| Formula | Symmetry | Case | Functional | Result |
|---|---|---|---|---|
| FeNi7 | Cmmm | +1.2% axial strain in the [001] direction | PET-OMat-S (machine-learned potential) | strain-induced change in total energy 1.176 meV atom⁻¹; σ (uniaxial, tension positive) 2.816 GPa |
| Au4PbGeP4 | Amm2 | (010) in-plane biaxial strain of +1.5% | PET-OMat-S (machine-learned potential) | strain-induced change in total energy 6.348 meV atom⁻¹; average in-plane normal stress (+ tensile, − compressive) 3.193 GPa |
| Mg2Pd3O8 | P63mc | under +2.25% shear between [1-100] and [0001] | PET-OMAD-S (machine-learned potential) | strain-induced change in total energy 0.719 meV atom⁻¹; shear stress τ 0.939 GPa |
| Al7Ga2P3As6 | Cm | -3% uniaxial strain along [100] | GFN1-xTB (tight binding) | strain-induced change in total energy 5.349 meV atom⁻¹; σ (uniaxial, tension positive) -2.579 GPa |